BEEF-vdW gives MgSnTe2 (space group P3m1) (remark: doubtful) a mean electron mass of 0.36 m_e.
PBEsol predicts that CdHgZnS3 (space group Imm2) has a mean electron mass of 0.08 m_e.